a-InGaZnO4 obtained at a quenching rate of 3 K ps⁻¹, Zn atom (bonded to 4 O at 1.89 to 2.07 Å), pristine, quenched model 2 | r2SCAN with semicore states (remark: such values missed their lab check; a learned potential made the glass) | electric quadrupole interaction constant C_Q(⁶⁷Zn): -22.1 MHz